r2SCAN+rVV10 predicts that the reaction Cl(g) → Cl(surface) on Cl-covered AlN(101̄0) at a coverage of 6.5 Cl atoms/nm², starting from the clean surface (in-plane supercell area: 0.93 nm2) (remark: not checked against measurements; a rebuilt layer, which a real surface needn't reach) has a mean ΔE_rxn from zero up to this coverage of -3.66 eV.